Calculated properties

Q: What does optB88-vdW on rev-vdW-DF2 geometries give for an ordered monolayer of the thiol C4H10S (R-SH → RS* + ½ H2, R = butyl) on unmodified copper (100) (grafting density 3.94 molecules/nm², 1 per simulation cell) (remark: not checked against measurements; without the metal adatoms that real thiolates bind)?
A: The reaction energy per molecule (from the uncoated surface and the gas, negative if favourable) is -1.79 eV.

Q: What does harmonic transition-state theory on RPBE//rev-vdW-DF2 give for the loss of one H atom from adsorbed (CH3)3CNH2 to the Ru(0001) surface, leaving CH3C(CH2)(CH3)NH2* and H*?
A: The log10 of the forward rate constant in s⁻¹ (200 °C) is 4.8, the log10 of the forward rate constant in s⁻¹ (300 °C) is 6.2, the log10 of the forward rate constant in s⁻¹ (400 °C) is 7.1, the log10 of the backward rate constant in s⁻¹ (300 °C, per site at unit coverages) is 6.5 and the log10 of the reaction probability per collision from the gas (300 °C) is -8.7.